Computed values

crystal; space group; method; remark; result
CO2; P42/mnm; HSE06+D3; -; calculated band-gap energy 8.32 eV
S6 Se1 Te1 Zn8; R3m; PET-OMat-S (machine-learned potential); without LO-TO splitting; top zone-centre optical mode 322 cm-1